Calculated properties

When a Si atom (bonded to 3 Si at 2.28 to 2.35 Å; 0.0 Å from the defect's centre; 1.2 Å into the Si from the interface) at a Si dangling bond (backed by three Si, a centre of the Pb family) (charge -1; 1.2 Å into the Si from the interface) in a stack of SiO2/Si(001) (model 2) is calculated with HSE (remark: one small model of the interface), the ground-state IAO charge of Si is -0.39 e.

When a Si atom (bonded to 1 F at 1.60 Å and 3 C at 1.87 to 1.89 Å; bonded to the added F; 0.7 Å into the 4H-SiC from the interface at the Si face (0001) of 4H-SiC) at a Si dangling bond (backed by three C) with added F (charge 0; 0.1 Å into the amorphous SiO2 from the interface at the Si face (0001) of 4H-SiC) in a stack of SiO2/4H-SiC (polar faces, model 3) is calculated with HSE (remark: one small model of the interface), the ground-state IAO charge of Si is 1.34 e.

When a Si atom (bonded to 1 O at 1.60 Å and 2 Si at 2.28 Å; 0.0 Å from the defect's centre; 1.0 Å into the Si from the Si/SiO2 interface at the channel's lower face) at a Si dangling bond (backed by two Si and one O) (charge +1; 1.0 Å into the Si from the Si/SiO2 interface at the channel's lower face) in a stack of HfO2/SiO2 on Si(001) (model 2) is calculated with HSE (remark: one small model of the interface), the ground-state IAO charge of Si is 0.86 e.